When a Cd-on-Sc substitution (site 3 of 3) in trigonal Sc5InN6 in #164 (1 out of 15) is calculated with PBEsol, the lattice constant a is 3.204 Å, the lattice constant c is 15.57 Å, the mean distance from the doped site to its 6 nearest neighbours is 2.394 Å and the change in volume per atom is 0.999 %.
We ran MACE-MPA-0 (machine-learned potential) on rhombohedral Zr2NC in #166 and found that its volume is 12.6 Å³/atom.
We ran r2SCAN on a (110) film of RuIrSi2 (ca. 15 Å thick, outermost ruthenium exchanged for nickel) and found that its work function is 4.92 eV.
We ran HSE06@PBE on a sheet of monoclinic WMoSeTe3 in #12 (1L nanosheet) and found that its theoretical band gap is 1.70 eV.